First-principles data

LC-ωPBE-D3(BJ)/SMD//B3LYP-D4 predicts that the breaking of the In-O bond in a cluster model of In2O3, In(OH)2(H2O)-OIn(OH)2(H2O), on reaction with OH⁻ in the aqueous phase (3 further explicit waters, etchant at 1 mol/L, hydrolysis) (remark: this method missed its lab check; includes the metal's uptake of water; the metal may hold too few waters; forms with a further bridge, which can be much lower, were left out) has a Gibbs energy of the reactant complex relative to the separated reactants (25 °C) of -53.7 kJ/mol and a Gibbs energy of the product complex relative to the separated reactants (25 °C) of -36.8 kJ/mol.
rev-vdW-DF2 gives the band of the O-H stretch of hydrogen-bonded OH bonded to two Zn (one mode per cell) at the reacting site before the step O-H* + O-AlMe2* → (O)2AlMe* + CH4 (earlier: AlMe3 monomer binds at O-H and loses Me as CH4) on a-InGaZnO4 terminated by OH at an areal density of 6.9 nm⁻² (1.2 nm² cell) (remark: not checked against measurements; one small patch, and a learned potential made the glass) an infrared intensity (per cell, field normal to the surface) of 21 km/mol.
HSE gives monoclinic (P21/c) ZrO2 with Ca on 6.25% of the cation sites and Nb on 12.5% of the cation sites (stress-free, one quasi-random Zr26Nb4Ca2O64 cell) (remark: not checked against measurements) a calculated band gap (counting any defect levels) of 4.65 eV.
r²SCAN on r²SCAN+rVV10 geometries predicts that a C atom (in a molecule with no bond to the surface; bonded to O and Co; one of 6 alike) of intact adsorbed dicobalt hexacarbonyl tert-butylacetylene on hydroxylated α-Al2O3(0001) (15.3 bridging OH/nm²) (coverage 0.73 per nm²) has a Bader charge of C (ground state) of 0.99 e and a range of the initial-state C 1s shifts over the like atoms (highest less lowest) of 0.36 eV.
HSE06-D3(BJ)//r²SCAN+rVV10 with a CCSD(T) cluster correction gives the etch step (*O)3Si(NH2) + H2O(g) → (*O)3Si(OH) + NH3(g) (H2O replacing NH2) on α-cristobalite SiO2(101) with 4.9 NH2 per nm² (1.63 nm² cell) (remark: not checked against measurements; the surface is metastable, as it has a lower form) an adsorption energy before reaction (negative if bound) of -0.50 eV, a reaction energy (from the separated reactants to the separated products) of -0.35 eV and a reaction energy (from the separated reactants to the adsorbed products, before desorption) of -0.61 eV.
HSE06 on r²SCAN geometries predicts that a Ga atom (bonded to 4 O; 3.48 Å from the defect) at an O vacancy (charge +2; the missing O was bonded to 1 In and 3 Ga; nearest metals Ga at 1.8 Å, Ga at 2.3 Å, In at 2.8 Å, Ga at 3.2 Å and Ga at 3.5 Å) in amorphous InGaO_x (In/Ga = 1/2) (remark: such values missed their lab check; a learned potential made the glass) has a quadrupole coupling C_Q of ⁷¹Ga of -13.3 MHz.
HSE06+rVV10 on r²SCAN+rVV10 geometries gives single V atom on freestanding 1H-phase MoSe2 monolayer with both Se atoms removed from each of two neighbouring columns (where it lands, in a periodic sheet of 77 atoms) a highest filled level relative to the vacuum (on the atom's side) of -5.51 eV and a lowest empty level relative to the vacuum (on the atom's side) of -4.57 eV.
LAK on r²SCAN geometries predicts that an O atom (neighbours Zn at 1.87 Å (which has 4 O), Zn at 2.06 Å (4 O), In at 2.17 Å (6 O), Zn at 2.18 Å (4 O); 2.55 Å from the defect) at interstitial H (charge -1; as H on metal; nearest metals Zn at 1.6 Å, Zn at 1.7 Å, In at 2.8 Å, Zn at 2.8 Å and Zn at 3.3 Å) in amorphous InZnO_x (In/Zn = 1/2) (remark: such values missed their lab check; a learned potential made the glass; usually not the lowest form at this charge) has a quadrupole coupling C_Q of ¹⁷O of 4.56 MHz and a field-gradient asymmetry η of 0.62.
r²SCAN+rVV10 gives a (001) superlattice composed of the perovskites SrTiO3 and SrZrO3 (2 and 2 cation planes in turn, stress-free, space group Pmc21, pseudocubic axes a ≤ b) (remark: not checked against measurements; omits the quantum motion that keeps real SrTiO3 non-polar) a mean polar displacement of Ti along a of 0.131 Å, a mean polar displacement of Ti along b of 0.131 Å and a mean polar displacement of Ti along c of 0.000 Å.
HSE predicts that an As vacancy with added 2 F near the interface of Al2O3 on As-terminated GaAs(001) (0.7 Å into the GaAs from interface 1, the upper As-terminated (001) face of GaAs against Al2O3) (remark: one site in one model; shallow levels aren't counted; includes a wider rearrangement of the stack; the defect moves or rebonds away from this site) has a stable charge with the Fermi level at the VBM of GaAs of 1 e and a stable charge with the Fermi level at the CBM of GaAs of -1 e.
r²SCAN predicts that Sc on C's site in C in Fd-3m (net spin 0 μB at charge +1 and 1 μB at charge 0) (remark: the spin is unsure; may be a broken-symmetry spin state; such values missed their lab check) has a relaxation energy (charge +1, from the geometry of charge 0) of 0.13 eV, a Huang Rhys factor (charge +1, from the geometry of charge 0) of 4.3, an effective phonon energy (charge +1, along the +1/0 configuration coordinate) of 31 meV, a relaxation energy (charge 0, from the geometry of charge +1) of 0.14 eV, a Huang Rhys factor (charge 0, from the geometry of charge +1) of 4.7 and an effective phonon energy (charge 0, along the +1/0 configuration coordinate) of 30 meV.
rev-vdW-DF2 gives an ordered monolayer of the carboxylic acid C9H18O2 (R-COOH → RCOO* + H*, R = octyl, H* on a surface anion) on bare rutile TiO2(110) (remark: this kind of calculation missed its lab check; sensitive to the slab's thickness; at one density or more, not every molecule is bonded to the surface; at one density or more, protons moved, so the layer isn't quite the equation's product) a packing density with the lowest energy per molecule (out of 2.61, 3.49 and 5.23) of 2.61 molecules/nm².
r²SCAN with a full core hole gives an O atom (of a hydroxyl; neighbours In at 2.13 Å (which has 6 O), In at 2.16 Å (6 O); H at 0.985 Å; 0.98 Å from the defect) at interstitial H (charge +1; as a hydroxyl; nearest metals In at 2.5 Å, In at 2.6 Å, In at 2.7 Å, In at 2.7 Å and Ga at 3.2 Å) in amorphous InGaO_x (In/Ga = 2/1) (1 eV broadening, energy scale calibrated to ZnO's measured peak) (remark: such values missed their lab check; a learned potential made the glass) an onset of the O K-edge absorption (where the cross-section reaches 0.25 Mb) of 533.05 eV, a centroid of the O K-edge absorption (over 528 to 548 eV) of 539.29 eV and a peak energy of the O K-edge absorption (the only peak) of 537.5 eV.
rev-vdW-DF2 predicts that the reaction Al(iPr-amd)(CH3)2* → Al(CH3)2* + iPr-amd* on Al/Cu-terminated θ-CuAl2(101) (iPr-amd: N,N'-diisopropylacetamidinate) has a Al-N distance in the transition state (breaking bond) of 2.87 Å, a magnitude of the transition state's imaginary frequency (rigid slab) of 80 cm-1, a net Bader charge on the adsorbate in the transition state of -0.48 e and a zero-point correction to the forward barrier of -0.01 eV.
HSE06 on r²SCAN+rVV10 geometries gives polar orthorhombic (Pca21) HfO2 with La on 3.12% of the cation sites and H on 1.56% of the anion sites (stress-free, one quasi-random Hf31LaO63H cell) (remark: not checked against measurements) a calculated band gap (counting any defect levels) of 5.87 eV.
r²SCAN ΔSCF on r²SCAN+rVV10 geometries predicts that an O atom (bonded to Si and Ti of the surface) of reacted Co(CO)3(NO) (split into C3CoO3 (on Si and Ti), N (on Si and Ti) and O (on Si and Ti)) on bare, unpassivated (001) surface of the C54 polymorph of TiSi2 (coverage 0.64 per nm²) (remark: its lab check passed, but had no case like this; the thin slab distorts; the surface is metastable, as it has a lower form; other products may be lower) has a core-level O 1s binding energy (from the Fermi level, calibrated to one measured line) of 530.06 eV.